Simulation summary

Formula  Symmetry  System  Functional  Result
tetragonal Cs2MnAuCl6  I4/mmm  -  r²SCAN+U+rVV10  formation energy -1.57 eV per atom
rhombohedral Sc2AlMoO6  R3  -  r²SCAN+U  largest spin moment within a sphere 1.69 μB
rhombohedral Na3AuTe2  R-3c  -  r²SCAN+rVV10  electron density of states mass 0.86 m_e; effective density of conduction states at 300 K 2e+19 per cm³; distance to the next conduction band 0.19 eV; hole mass 0.94 m_e; hole density of states mass 2.3 m_e; effective density of valence states at 300 K 8.8e+19 per cm³
orthorhombic CaHoCuSe3  Cmcm  -  DFT (r2SCAN)  nearest neighbours (Cu–Se) 2.43 Å; nearest neighbours (Ho–Se) 2.83 Å; nearest neighbours (Ca–Se) 2.99 Å
trigonal K6Co3Br14  P3  -  r²SCAN+U+rVV10  mean Bader basin volume (K) 21.4 Å³; mean Bader basin volume (Co) 12.6 Å³; mean Bader basin volume (Br) 40.0 Å³
monoclinic silver cyanate  P21/m  -  r²SCAN+rVV10  electrons per atom (filled shells, N 2p) 4.0; band centre from the valence band top (filled shells, N 2p) -4.22 eV
monoclinic Cs2Pb2TeSe2  C2/m  -  r²SCAN shifted to the HSE06 gap + spin-orbit coupling  theoretical onset above band gap 0.63 eV; onset of direct absorption at 10 per μm 1.81 eV; direct absorption at 589 nm 21 per μm; efficiency of an ideal solar cell 0.5 μm thick by direct absorption 13.2 %
tetragonal La2RuZnC  P4/mmm  99Ru Mössbauer resonance  DFT (r2SCAN)  isomer shift against Ru metal (Ru) -0.01 mm/s; quadrupole coupling (Ru) -2.14 mm/s; field gradient Vzz (Ru) -27.6 ×10²¹ V/m²; field gradient's asymmetry (Ru) 0.00